an interstitial H2 molecule in amorphous In-Ga-Zn oxide (In:Ga:Zn = 10:1:1), mean over sites beside voids, Fermi level at the conduction band minimum, against H2 gas | HSE06 (relaxed in HSE06) (remark: a learned potential made the glass; not checked against measurements) | formation energy of molecular H2 (q = 0) 0.28 eV
OSiO/δ-Ni2Si(100) (Ni-terminated, axes b < a < c) | optB88-vdW//rev-vdW-DF2 (remark: the same calculation in rev-vdW-DF2 missed its lab check) | ΔEf (vs. H2O(g), SiH4(g), H2(g)) -1.88 eV
Ta(N(CH3)2)(NH2) adsorbed on N-terminated ε-TaN(10-11) | rev-vdW-DF2 (remark: this method missed its lab check) | formation energy ΔEf with respect to solid tantalum and gaseous CH4, NH3 and H2 -0.67 eV
Ru(cyclo[CCHCHCHCH]) adsorbed on Al-terminated RuAl(100) | RPBE//rev-vdW-DF2 (remark: the same calculation in rev-vdW-DF2 missed its lab check) | ΔEf (vs. Ru(s), CH4(g), H2(g)) 6.95 eV
F on O's site in amorphous Ga2O3, at an O site originally bonded to Ga at 1.81 Å, Ga at 1.87 Å, Ga at 1.92 Å, Fermi level at the conduction band minimum, against ½F2 and ½O2 | HSE06 hybrid DFT (remark: a learned potential made the glass; not checked against measurements; one site in one model) | defect formation energy, q = +1 0.51 eV
SiBrN(CH3)2 adsorbed on Si-terminated ZrSi2(021) (axes c < a < b) | optB88-vdW//rev-vdW-DF2 (remark: the same calculation in rev-vdW-DF2 missed its lab check) | formation energy, gas references CH4, NH3, SiH4, HBr and H2 -0.57 eV
CH2CHCCH2 on Ir(111) | RPBE//rev-vdW-DF2 (remark: the same calculation in rev-vdW-DF2 missed its lab check) | formation energy relative to CH4(g) and H2(g) 4.14 eV
Ni(PF3) surface species on a NiSi2(111) slab with silicon termination | rev-vdW-DF2 (remark: this method missed its lab check) | formation energy ΔEf with respect to solid nickel and gaseous HF, PH3 and H2 -3.04 eV